Computed values

## Y4Hf2TiSnO14 (space group C2/m)
HSEsol results
remark: doubtful: it includes the strain energy of another functional's geometry
mixing enthalpy with respect to R-3m Y4Ti3SnO14 and R-3m Y4Hf3SnO14: 1.461 meV atom⁻¹